First-principles data

FeNiP [P6̄2m], As dopant on a P site (next to 3 Fe and 6 Ni), dopant: As, 16.7% by PBEsol => lattice parameter a 5.734 Å, cell parameter along the c axis 3.406 Å, average nearest-neighbor distance at the 9-coordinate dopant site 2.322 Å, change in cell volume per atom 2.263 %
AlNbO₄ [Pbcn], (010) face, thickness t = 11.3 Å by r²SCAN => surface energy σ 1.21 J/m²
TaVNb₂O₁₀ [Cm] by MACE-MPA-0+D3(BJ) (machine-learned potential) => frequency of the highest optical mode at Γ in the computed cell 965.6 1/cm
β-Si₃N₄ [P6₃/m], (0001) face, thickness t = 7.3 Å by PBEsol (remark: doubtful: it includes the strain energy of another functional's geometry) => surface energy σ 2.87 J/m²; vs lab value: Si3N4 (phase not stated): mean surface energy = 1.8 J/m² (clean powder)
In₂PAs [P3m1], (112̄0) face, thickness t = 4.2 Å by PBE0@PBE => theoretical lowest direct band-gap energy E_dir 3.193 eV
beta-Ga2O3 [C2/m], Hg substituting for Ga (4-fold site), 25% Hg by PBEsol => lattice parameter a 12.58 Å, lattice parameter b 3.052 Å, cell parameter along the c axis 6.026 Å, average nearest-neighbor distance at the 4-coordinate dopant site 2.161 Å, change in cell volume per atom 7.428 %
Ti3S5Se, neutral S vacancy (site 2 of 5) in a sheet, 27-atom cell by r²SCAN (remark: doubtful) => E_vac − EF 5.44 eV
CuPt-ordered GaAlAs₂ [R3m], (112̄0) face, thickness t = 8.1 Å by HSE06@PBE => theoretical lowest direct band-gap energy E_dir 2.161 eV